Calculated properties

Crystal & Case & Method & Remark & Intrinsic coercive field from the maximum slope of the switching path, forward [MV/cm] & Backward-switching intrinsic E$_{c}$, from the steepest gradient of the energy–polarization path [MV/cm] \\
\hline
polar orthorhombic (Pca21) ZrO$_{2}$ with N on 3.12% of the anion sites and compensating vacancies on 1.56% of the O sites & (111) film, 0% biaxial, Zr$_{32}$O$_{61}$N$_{2}$ cell, uniform switching via Pbcm (O across cation planes) & PBEsol & the same calculation in r2SCAN+rVV10 missed its lab check; real films switch at far lower fields & 15.9 & 15.2 \\
wurtzite Al0.75Sc0.25N with Hf on 6.25% of the cation sites and compensating vacancies on 2.08% of the cation sites & (0001) film at -3% biaxial strain, one quasi-random Al32Sc12Hf3N48 cell, uniform polarization reversal through the layered hexagonal structure & r²SCAN & the same calculation in r2SCAN+rVV10 missed its lab check; real films switch at far lower fields & 32.8 & 33.3 \\
La- and V-codoped o-ZrO$_{2}$ (Pca2₁), La at 9.38% and V at 9.38% of the cation sublattice & σ = 0, one Zr$_{26}$La$_{3}$V$_{3}$O$_{64}$ SQS supercell, coherent polarization reversal with polar/spacer layer exchange & r²SCAN & the same calculation in r2SCAN+rVV10 missed its lab check; the polar phase is strongly distorted; real films switch at far lower fields & 4.6 & 7.2 \\
polar orthorhombic (Pca21) ZrO2 with Zn on 3.12% of the cation sites and compensating vacancies on 1.56% of the O sites & (111) film at 0% biaxial strain, one quasi-random Zr31ZnO63 cell, uniform polarization reversal through the tetragonal structure & PBEsol & the same calculation in r2SCAN+rVV10 missed its lab check; real films switch at far lower fields & 8.4 & 6.8 \\
polar orthorhombic (Pca21) Hf0.5Zr0.5O2 with La on 3.12% of the cation sites and H on 1.56% of the anion sites & stress-free, one quasi-random Zr16Hf15LaO63H cell, uniform polarization reversal through the tetragonal structure & r2SCAN+rVV10 & this method missed its lab check; real films switch at far lower fields & 13.5 & 12.7 \\
Hf$_{0.5}$Zr$_{0.5}$O$_{2}$:Sr (Pca2₁, 3.12% cation-site substitution, 1.56% of O sites vacant for charge balance) & biaxially strained (+2%) (001) film, single Zr$_{16}$Hf$_{15}$SrO$_{63}$ SQS, coherent polarization reversal, O-crossing path through Pbcm (cation planes traversed) & r²SCAN & the same calculation in r2SCAN+rVV10 missed its lab check; real films switch at far lower fields & 17.0 & 17.0 \\
polar orthorhombic (Pca21) Hf0.5Zr0.5O2 with Er on 6.25% of the cation sites and compensating vacancies on 1.56% of the O sites & (001) film at -2% biaxial strain, one quasi-random Hf15Zr15Er2O63 cell, uniform polarization reversal with the polar and spacer layers swapping roles & LDA & the same calculation in r2SCAN+rVV10 missed its lab check; real films switch at far lower fields & 9.0 & 7.3 \\
scandium-doped wurtzite ZnO (12.5% of the cation sites) with 6.25% compensating cation vacancies & cell relaxed to zero stress, single Zn$_{39}$Sc$_{6}$O$_{48}$ SQS, all units switched together via the layered hexagonal phase & r²SCAN & the same calculation in r2SCAN+rVV10 missed its lab check; real films switch at far lower fields & 9.5 & 5.7 \\
Se-for-anion substituted Pca21 ZrO$_{2}$, 3.12% of the anion sites & polarization flipped uniformly in a stress-free Zr$_{32}$O$_{62}$Se$_{2}$ cell, polar layers and nonpolar spacers trading roles & r2SCAN+rVV10 & this method missed its lab check; real films switch at far lower fields & 13.4 & 10.1 \\
polar orthorhombic (space group No. 29) ZrO$_{2}$ with Sr on 3.12% of cation sites, compensating V_O on 1.56% and uncompensated V_O on 3.12% of O sites & σ = 0, one Zr$_{31}$SrO$_{61}$ SQS supercell, coherent polarization reversal with polar/spacer layer exchange & PBEsol & the same calculation in r2SCAN+rVV10 missed its lab check; real films switch at far lower fields & 8.0 & 4.0 \\
polar orthorhombic (Pca21) Hf0.75Zr0.25O2 with Si on 6.25% of the cation sites & stress-free, one quasi-random Hf23Zr7Si2O64 cell, uniform polarization reversal with the polar and spacer layers swapping roles & LDA & the same calculation in r2SCAN+rVV10 missed its lab check; real films switch at far lower fields & 13.7 & 12.7 \\
Y- and Mo-codoped o-HfO$_{2}$ (Pca2₁), Y at 12.5% and Mo at 6.25% of the cation sublattice & σ = 0, one Hf$_{26}$Y$_{4}$Mo$_{2}$O$_{64}$ SQS supercell, coherent polarization reversal with polar/spacer layer exchange & r²SCAN & the same calculation in r2SCAN+rVV10 missed its lab check; another path to the same state is lower; real films switch at far lower fields & 12.7 & 9.7 \\
wurtzite AlN with Be on 12.5% of the cation sites and Sn on 12.5% of the cation sites & stress-free, one quasi-random Al36Be6Sn6N48 cell, uniform polarization reversal through the layered hexagonal structure & PBEsol & the same calculation in r2SCAN+rVV10 missed its lab check; real films switch at far lower fields & 24.9 & 24.9 \\
Se-for-anion substituted Pca21 HfO$_{2}$, 3.12% of the anion sites & zero stress, Hf$_{32}$O$_{62}$Se$_{2}$ supercell, homogeneous polarization switching via the tetragonal phase & LDA & the same calculation in r2SCAN+rVV10 missed its lab check; the tetragonal structure is distorted; real films switch at far lower fields & 17.9 & 23.5 \\
wurtzite ZnO co-doped with Li (8.33% of cation sites) and Y (8.33% of cation sites) & cell relaxed to zero stress, single Zn$_{40}$Li$_{4}$Y$_{4}$O$_{48}$ SQS, all units switched together via the layered hexagonal phase & PBEsol & the same calculation in r2SCAN+rVV10 missed its lab check; real films switch at far lower fields & 11.5 & 12.0 \\
Al- and Nb-codoped o-HfO$_{2}$ (Pca2₁), Al at 6.25% and Nb at 6.25% of the cation sublattice & (001) thin film, in-plane biaxial strain 0%, one Hf$_{28}$Al$_{2}$Nb$_{2}$O$_{64}$ quasirandom supercell, homogeneous ferroelectric switching along the polar/spacer layer-exchange path & PBEsol & the same calculation in r2SCAN+rVV10 missed its lab check; real films switch at far lower fields & 23.7 & 21.9 \\
wurtzite Al0.75Sc0.25N with O on 6.25% of the anion sites and compensating vacancies on 2.08% of the cation sites & (0001) film at -1% biaxial strain, one quasi-random Al35Sc12N45O3 cell, uniform polarization reversal through the layered hexagonal structure & r²SCAN & the same calculation in r2SCAN+rVV10 missed its lab check; real films switch at far lower fields & 32.3 & 30.9 \\
Hf$_{0.5}$Zr$_{0.5}$O$_{2}$:Be (Pca2₁, 3.12% cation-site substitution, 1.56% of O sites vacant for charge balance) & biaxially strained (+2%) (111) film, single Zr$_{16}$Hf$_{15}$BeO$_{63}$ SQS, coherent polarization reversal, O-crossing path through Pbcm (cation planes traversed) & r2SCAN+rVV10 & this method missed its lab check; real films switch at far lower fields & 15.3 & 14.5 \\
wurtzite AlN with Mg on 25% of the cation sites and Hf on 25% of the cation sites, with the dopants filling whole columns along c & stress-free, Al24Mg12Hf12N48 cell, uniform polarization reversal through the layered hexagonal structure & LDA & the same calculation in r2SCAN+rVV10 missed its lab check; real films switch at far lower fields & 6.1 & 6.2 \\
ZrO$_{2}$:Y (Pca2₁, 12.5% cation-site substitution, 3.12% of O sites vacant for charge balance) & (001) thin film, in-plane biaxial strain +2%, one Zr$_{28}$Y$_{4}$O$_{62}$ quasirandom supercell, homogeneous ferroelectric switching along the polar/spacer layer-exchange path & LDA & the same calculation in r2SCAN+rVV10 missed its lab check; a more distorted form of the stress-free polar phase is lower; real films switch at far lower fields & 5.4 & 4.0 \\
wurtzite ZnO co-doped with Na (8.33% of cation sites) and Ga (8.33% of cation sites) & cell relaxed to zero stress, single Zn$_{40}$Na$_{4}$Ga$_{4}$O$_{48}$ SQS, all units switched together via the layered hexagonal phase & LDA & the same calculation in r2SCAN+rVV10 missed its lab check; real films switch at far lower fields & 16.2 & 15.1 \\
ZrO$_{2}$:Ga (Pca2₁, 6.25% cation-site substitution, 1.56% of O sites vacant for charge balance) & biaxially strained (-1%) (111) film, single Zr$_{30}$Ga$_{2}$O$_{63}$ SQS, coherent polarization reversal, O-crossing path through Pbcm (cation planes traversed) & r2SCAN+rVV10 & this method missed its lab check; the polar phase is strongly distorted; real films switch at far lower fields & 14.2 & 12.5 \\
HfO$_{2}$:Sr (Pca2₁, 6.25% cation-site substitution, 3.12% of O sites vacant for charge balance) & biaxially strained (+2%) (111) film, single Hf$_{30}$Sr$_{2}$O$_{62}$ SQS, coherent polarization reversal, O-crossing path through Pbcm (cation planes traversed) & PBEsol & the same calculation in r2SCAN+rVV10 missed its lab check; the polar phase is strongly distorted; real films switch at far lower fields & 18.3 & 18.4 \\
polar Pca2₁ phase of HfO$_{2}$ with 12.5 cat.% Gd and F on 6.25% of anion sites & σ = 0, Hf$_{28}$Gd$_{4}$O$_{60}$F$_{4}$ SQS (one configuration), homogeneous P reversal through P4_2/nmc & r²SCAN & the same calculation in r2SCAN+rVV10 missed its lab check; real films switch at far lower fields & 17.8 & 13.5 \\